r²SCAN gives an O atom (bonded to 1 In and 2 Zn; 2.98 Å from the defect) at interstitial H (charge -1; as a hydroxyl; nearest metals Zn at 2.5 Å, Zn at 2.5 Å, Zn at 2.5 Å, Zn at 2.6 Å and Zn at 3.1 Å) in amorphous In-Ga-Zn oxide (In:Ga:Zn = 1:1:4) (remark: such values missed their lab check; a learned potential made the glass; metals trap two of the electrons, and in HSE06 such forms are almost never as stable as charge +1; the sign means little, as η is near 1) a C_Q(¹⁷O) of 3.23 MHz and an EFG tensor asymmetry of 0.91.
HSE06 on r2SCAN geometries predicts that an O atom (bonded to 3 In; 3.68 Å from the defect) at an O vacancy (charge 0; the missing O was bonded to 3 In; nearest metals In at 2.0 Å, In at 2.1 Å, In at 2.3 Å, In at 2.9 Å and Zn at 3.2 Å) in a-In–Ga–Zn–O with cation ratio In:Ga:Zn = 10:1:1 (remark: such values missed their lab check; a learned potential made the glass; it may ionize in a larger cell) has a C_Q(¹⁷O) of 4.06 MHz.